Calculated properties

[r2SCAN+rVV10] Fr2NbOF5 in I4mm (remark: doubtful): directional harmonic mean hole mass ⟨1/m_h*⟩⁻¹ = 2.779 m_0